Calculated properties

[r²SCAN] W diffusion along the (11-23)[1-100] symmetric tilt grain boundary in hcp Ru (remark: this method missed its lab check; may depend on the cell's width): W interstitial(cy) migration barrier along [11-2-2] = 1.60 eV